First-principles data

gas-phase electron-impact dissociative ionization IrF(CO)3 + e⁻ → CO⁺ + IrF(CO)2 + 2e⁻ | CCSD(T)//ωB97X-D3(BJ) (remark: not checked against measurements) | minimum energy thermochemically required for the reaction at 0 K 15.32 eV
amorphous indium gallium zinc oxide with an atomic ratio of In:Ga:Zn = 3:1:2, O atom (neighbours Zn at 1.92 Å (which has 4 O), Ga at 1.92 Å (5 O), In at 2.05 Å (6 O)), sample 5, generated by quenching, no defect introduced, smeared by 1 eV, energy axis anchored to the peak position measured for ZnO | r²SCAN with a full core hole (remark: not checked against measurements; a learned potential made the glass) | O K-edge σ_abs at peak 1 of 3 0.94 Mb | maximum cross-section σ_max of O K-edge absorption peak 2 of 3 0.74 Mb | σ_abs at the 3rd of 3 O K-edge peaks 0.73 Mb
AlH(CH3)2* dissociation to Al(CH3)2* and H* on the Al/Ni-terminated NiAl(110) surface at a preadsorbed Cl coverage of 7.5 nm⁻², surface cell area 0.94 nm² | optB88-vdW//rev-vdW-DF2 (remark: the same calculation in rev-vdW-DF2 missed its lab check on clean surfaces' barriers; the layer rearranges into a higher form than its reference, and a lower one may exist; the saddle has no imaginary mode on a rigid slab; the saddle is mainly another motion than the bond's breaking) | activation energy from the adsorbed reactant 0.12 eV | transition-state energy relative to the separately adsorbed products 0.33 eV
gaseous PdF(hfac), name: fluoro(hexafluoroacetylacetonato)palladium | ωB97M-V//ωB97X-D3(BJ) | contribution of palladium 4d atomic orbitals to the molecular orbital holding the excess electron in the relaxed anion 62 % | contribution of fluorine 2p atomic orbitals to the molecular orbital holding the excess electron in the relaxed anion 13 % | contribution of oxygen 2p atomic orbitals to the molecular orbital holding the excess electron in the relaxed anion 10 % | contribution of palladium 5s atomic orbitals to the molecular orbital holding the excess electron in the relaxed anion 5 % | contribution from outside the free atoms' occupied shells to the extra electron's orbital in the optimised anion 7 % | RMS radius of the excess-electron orbital in the relaxed anion 1.5 Å
ruthenium metal (No. 194), ordered alloy with Se on 1 of 16 Ru sites, neutral Ru15Se cell of symmetry Pm, in tension along [0001], other stresses relaxed | RPBE (remark: the cell distorts with no load, and only one orientation of that was followed) | true stress at 1% elongation 3.66 GPa | true stress at 2.5% elongation 9.00 GPa | true stress at 5% elongation 16.9 GPa | true stress at 7.5% elongation 22.9 GPa | true stress at 8.8% elongation 24.8 GPa | true stress at 10% elongation 25.9 GPa
gas-phase oxidative addition of HI at Rh(hfac)(CO)2 to form RhH(hfac)I(CO)2, hfac: hexafluoroacetylacetonate | PW6B95-D3(BJ)//ωB97X-D3(BJ) (remark: the same calculation in ωB97M-V missed its lab check on transition metals' reaction enthalpies) | heat of reaction ΔH at 298 K -9.5 kJ mol⁻¹
bare a-Al2O3, etch step PF3(g) → F (on 1 Al) + PF2 (on 1 O) (PF3 breaking its P-F bond), 1.11 nm² surface cell | r²SCAN+rVV10 (remark: one patch of a glass that a learned potential made; charges from the smooth valence density) | q_Bader(reacting O) at the TS -1.54 e | q_Bader(reacting Al) at the TS 2.49 e | q_Bader(reacting P) at the TS 2.25 e | q_Bader(reacting F) at the TS -0.80 e
V_O–N complex near the a-ZrO2/a-Al2O3 interface, within non-crystalline Al2O3, 0.1 Å from interface no. 1 | DFT-HSE06 (remark: one site in one model; includes a wider rearrangement of the stack; this method missed its lab check) | Fermi level above the amorphous ZrO2 VBM at which charge states +1 and -1 have equal formation energy 2.49 eV
α-cristobalite SiO2(101) surface with 4.9 single silanol groups per nm², band of the O-H stretch of weakly hydrogen-bonded OH bonded to Si (the higher in wavenumber of 2 such; 2 modes per cell) at the reacting site before the step Sn-O-H* + HfCl4 → Sn-O-HfCl3* + HCl (earlier: SnCl4 binds at O-H and loses Cl as HCl, then H2O replaces the grafted group's Cl with OH, releasing HCl (three times)), cell area 1.6 nm² | r²SCAN+rVV10 (remark: not checked against measurements) | IR band intensity per simulation cell (electric field along the surface normal) 18 km/mol
monoclinic hafnium dioxide, nearest-neighbor V_{Hf}–H_{i} pair, total magnetic moment 0 μB for q = -1 and 1 μB for q = -2, metastable configuration at q = -2 | HISS (remark: a lower electronic state was found; one charge is never the lowest (negative U); one vibration describes it poorly; from an extrapolated curve; such values missed their lab check) | HR factor, q = -2, starting at the q = -1 geometry 140
zirconium mononitride (No. 225), stretched along [110], otherwise unconstrained | RPBE (remark: past the first instability in r2SCAN) | true stress at 37.5% elongation 40.2 GPa | true stress at 40% elongation 39.7 GPa | true stress at 42.5% elongation 38.9 GPa
gaseous Al(tBu), name: (tert-butyl)aluminium | binary-encounter-Bethe (BEB) theory on G0W0 levels//ωB97X-D3(BJ) (remark: not checked against measurements) | incident electron energy at maximum ionization cross section 64 eV
the reaction OH* → H* + O* on Ni-terminated δ-Ni2Si(100) (axes b < a < c) precovered with 13.4 Si per nm², 1.05 nm² cell | optB88-vdW//rev-vdW-DF2 (remark: the same calculation in rev-vdW-DF2 missed its lab check on clean surfaces' barriers; the barrier may be too high, as the path starts above the reactants' lowest state) | ΔE_TS relative to the clean surface (gas-phase reference for both) -1.08 eV
anatase polymorph of TiO2 with substitution of 1 Ti by Gd and 1 O by F in every 16 formula units, relaxed to zero stress, lowest-energy configuration sampled | HSE06 on r²SCAN+rVV10 geometries (remark: the same calculation in r2SCAN+rVV10 missed its lab check; the rutile cell can't hold a distortion that may lower it; the frozen 4f shell biases this method; these methods wrongly put other TiO2 phases below rutile) | ΔE_tot w.r.t. the rutile-type phase -103.0 meV per formula unit
wurtzite indium(III) nitride (No. 186), C_{In} center, charge state +1, off-center C, phonon-carrier scattering neglected, directionally averaged | PBEsol (partly with r²SCAN force constants) + T-matrix and Boltzmann transport (remark: the same calculation in r2SCAN missed its lab check on dopants that give free carriers; the defect's scattering is probably a little low; from a small supercell, whose images affect the defect strongly; the host's gap nearly or wholly closes in this functional) | lattice thermal conductivity at 300 K for a defect concentration of 1 × 10¹⁷ cm⁻³ 111 W/(m·K) | κ_ph (T = 300 K, n_def = 1 × 10¹⁸ cm⁻³) 103 W/(m·K) | phonon thermal conductivity at 300 K and a defect density of 1 × 10¹⁹ cm⁻³ 69.0 W/(m·K) | lattice contribution to the thermal conductivity at 300 K with 1 × 10²⁰ defects per cm³ 25.0 W/(m·K)
wurtzite BeO (P63mc), B on Be's site next to F on O's site, charge -1, C1 symmetry | HSE06 at r²SCAN's lattice | ⟨d(B–O)⟩ over 2 O neighbors of the defect B 1.533 Å | ⟨d(F–Be)⟩ over 2 Be neighbors of the defect F 1.583 Å
Ga–N bond cleavage in GaF2(H2O)-NHGa(OH)2(H2O) (a cluster model of GaN) by H3PO4 in aqueous solution, 3 extra explicit H2O, [etchant] = 1 M, incoming ligand coordinates to the metal first | ωB97M-V/C-PCM//B3LYP-D4 (remark: this method missed its lab check; the metal has fewer neighbors than in many solids, so may react far more easily than its film; the metal may hold too few waters; ωB97M-V's barriers on metals are below measured ones; forms with a further bridge, which can be much lower, were left out) | overall free-energy barrier ΔG‡ (25 °C, largest climb from the reactants or any earlier minimum) 82.9 kJ mol⁻¹ | log10 of the pseudo-first-order Eyring rate constant per bond in s⁻¹ at 25 °C and 1 mol/L etchant -1.7
antipolar o-ZrO2 (Pbca) with uncompensated V_O on 1.56% of O sites, clamping: polar-phase (001) plane at -2% biaxial strain, orientation: lowest in energy for this phase, cell: Zr32O63 | r²SCAN+rVV10 | effective coordination number of Zr 6.7 | average bond length of Zr 2.149 Å | effective coordination number of O 3.4 | average bond length of O 2.147 Å
the reaction Cu(P(CH3)3)(Cp)* → Cu(Cp)* + P(CH3)3* on Al-terminated θ-CuAl2(001) precovered with 16.4 H per nm², 1.83 nm² cell | harmonic transition-state theory on rev-vdW-DF2 (remark: this method missed its lab check on clean surfaces' barriers; the surface itself rearranges; the layer rearranges into a higher form than its reference, and a lower one may exist; may include a further rebuilding of the surface; may be too fast, as any rise to the separated fragments isn't counted) | decadic logarithm of the forward rate coefficient in s⁻¹ at 200 °C 8.3 | decadic logarithm of the forward rate coefficient in s⁻¹ at 300 °C 9.1 | decadic logarithm of the forward rate coefficient in s⁻¹ at 400 °C 9.6 | log10 of the reactive sticking coefficient at 300 °C, neglecting site blocking by the layer -2.8
titanium substituting for Co at the Σ9 (221)[1-10] symmetric tilt grain boundary in fluorite CoSi2, boundary loaded with 0.79 solute atoms per nm² | DFT-r2SCAN (remark: not checked against measurements) | segregation energy relative to the equivalent site in bulk CoSi2 (negative if bound), most stable site -2.04 eV
otherwise hydrogen-covered germanium (001)-(2×1) surface, reaction SiH2Cl2(g) → SiH2Cl* + Cl* (dissociative adsorption; SiH2Cl goes to the Ge atom and Cl to the B atom) at the two atoms of one dimer (bare Ge and bare B), 2.56 nm² surface cell | transition-state theory on rev-vdW-DF2//r²SCAN+rVV10 (remark: r2SCAN+rVV10 missed its lab check on barriers) | log10 of the reaction rate per free site in s⁻¹ from the gas at 1 Torr and 300 °C 0.4 | log10 of the reaction rate per free site in s⁻¹ from the gas at 1 Torr and 400 °C 0.5 | log10 of the reaction rate per free site in s⁻¹ from the gas at 1 Torr and 500 °C 0.7 | log10 of the surface reaction rate constant in s⁻¹, starting from the adsorbed state, at 300 °C 8.5 | log10 of the surface reaction rate constant in s⁻¹, starting from the adsorbed state, at 400 °C 9.0 | log10 of the surface reaction rate constant in s⁻¹, starting from the adsorbed state, at 500 °C 9.3
bcc Mo bicrystal containing interstitial F at an asymmetric Σ75 boundary, (3 -4 0)∥(2 -11 10), misoriented by 52.2°, site at rank 92 of 129 in descending stability according to a machine-learned interatomic potential, solute atoms per area 0.67 nm⁻² | DFT-r2SCAN (remark: not checked against measurements) | segregation energy vs. lowest-energy bulk site in Mo (E_seg < 0: bound) -0.89 eV
the gas-phase protolysis RuO(OH)2F2 + H2O → RuO(OH)3F + HF | transition-state theory with Eckart tunneling on r²SCAN-D4//ωB97X-D3(BJ) (remark: the same calculation in ωB97M-V missed its lab check on rates) | log10(k_∞/cm³ molecule⁻¹ s⁻¹) at 100 °C -14.8 | log10(k_∞/cm³ molecule⁻¹ s⁻¹) at 200 °C -14.6 | log10(k_∞/cm³ molecule⁻¹ s⁻¹) at 300 °C -14.5 | log10(k_∞/cm³ molecule⁻¹ s⁻¹) at 400 °C -14.3
tantalum mononitride (No. 225), cleavage on the (110) plane, cut through a single atomic layer, its atoms shared between the two halves, giving one N-terminated and one Ta-terminated face | r²SCAN+rVV10 on r²SCAN geometries (remark: not checked against measurements; in r2SCAN the structure is unstable, or nearly so, even before it's strained; may depend on the slab's thickness; r2SCAN probably overstates the clean faces' magnetism; the clean faces are a reconstruction, which may need heat to form; the slab may have begun to change phase, so it may depend on the thickness; the slab has begun to turn into another phase) | ideal work of separation to form two surfaces relaxed with (1×1) periodicity 3.09 J/m²
RuO4 adsorbed on Ru/Si-terminated CsCl-type RuSi(110) precovered with 4.1 N(CH3)2 per nm², surface cell area 0.97 nm² | optB88-vdW//rev-vdW-DF2 (remark: the same calculation in rev-vdW-DF2 missed its lab check on clean surfaces; the surface itself rearranges; the layer rearranges into a higher form than its reference, and a lower one may exist; an adsorbed state may be short-lived) | adsorption energy (negative values indicate binding) -4.84 eV | weakening of adsorption relative to the clean surface (positive if weaker) 0.41 eV
amorphous Si3N4 surface terminated with 4.3 NH2 and 4.3 NH per nm², etch step (*N)3SiF + HF(g) + HF(g) → (*N)2SiF2 + *NH + HF(g) (HF breaking the Si-N back bond, with a second HF as the proton's relay), site: Si, initial bonds: F 1.61 Å, N 1.74 Å, N 1.74 Å, N 1.75 Å, bond broken: 1.74 Å, cell area: 1.16 nm² | HSE06-D3(BJ)//r²SCAN+rVV10 (remark: not checked against measurements; a proton is already shared or passed in the adsorbed state; one patch of a glass that a learned potential made; one site of one small amorphous model; the surface is metastable, as it has a lower form) | energy change on co-adsorbing the two unreacted molecules (negative means bound) -1.68 eV
zb-ZnS(110) with one H2S per outermost Zn, 1/3 dissociated into SH + H, Hf atom (in Cl4Hf; bonded to 4 Cl, and to 2 S of the surface) of reacted HfCl4 (turned into Cl4H2HfS (with H2S from the slab, on S and Zn)), areal coverage of 0.82 per square nanometer | HSE06 ΔSCF on r²SCAN+rVV10 geometries (remark: not checked against measurements; the surface is metastable, as it has a lower form; other products may be lower; less sure, as electrons probably drifted into a level that the hole pulls down; less sure for a transition metal in a compound) | ΔBE(Hf 4f7/2) vs. gas-phase HfCl4 (reference Hf bonded to 4 Cl) -2.11 eV
polar Pca2₁ phase of Hf0.5Zr0.5O2 with 6.25 cat.% Y and 6.25 cat.% Ta, biaxially strained (+2%) (001) film, single Hf14Zr14Y2Ta2O64 SQS, coherent polarization reversal by exchange of the polar and nonpolar spacer layers | DFT-r2SCAN (remark: the same calculation in r2SCAN+rVV10 missed its lab check; real films switch at far lower fields) | intrinsic coercive field from the maximum slope of the switching path, forward 27.1 MV/cm | intrinsic E_c from the steepest slope of the path (backward) 23.8 MV/cm
amorphous Ga-Zn oxide (Ga:Zn = 1:1), O atom (neighbours Zn at 1.90 Å (which has 4 O), Zn at 1.91 Å (4 O), Zn at 1.93 Å (4 O)), defect-free, quenched sample 6, 1 eV broadening, energy scale calibrated to ZnO's measured peak | r²SCAN with a full core hole (remark: not checked against measurements; a learned potential made the glass) | O K-edge σ_abs at peak 1 of 5 1.02 Mb | maximum cross-section σ_max of O K-edge absorption peak 2 of 5 0.76 Mb | σ_abs at the 3rd of 5 O K-edge peaks 0.62 Mb | cross section at the 4th of 5 maxima in the O K-edge XANES 0.58 Mb | cross section at the 5th of 5 maxima in the O K-edge XANES 0.37 Mb
2H-aluminum nitride, Os_{Al} center, charge -2, spin 3/2, about C3v symmetry, nucleus: Al with 4 N at 1.87 to 1.90 Å, 5.22 Å from the atom with the most spin, mean of 6 alike | DFT-HSE06 (remark: the isotropic part lacks core polarization) | smallest-magnitude principal value of the ²⁷Al hyperfine tensor 2.78 MHz | intermediate-magnitude principal component of A(²⁷Al) 2.84 MHz | principal ²⁷Al hyperfine coupling of largest magnitude 3.65 MHz
tantalum hemicarbide (No. 164), O trapped at a vacancy of C | r²SCAN+rVV10 on rescaled r²SCAN geometries (remark: not checked against measurements) | log10 of the vacancy concentration per host atom required to trap 50% of the O at 100 °C -34.7 | log10 of the vacancy concentration per host atom required to trap 50% of the O at 400 °C -19.4 | log10 of the vacancy concentration per host atom required to trap 50% of the O at 800 °C -12.3
layered hexagonal (held flat) AlN with Y on 8.33% of the cation sites, clamped to the wurtzite phase's (0001) plane at -3% biaxial strain, one quasi-random Al44Y4N48 cell | r²SCAN+rVV10 | Q_Bader(Al), mean 2.49 e | Q_Bader(Y), mean 2.01 e | Q_Bader(N), mean -2.45 e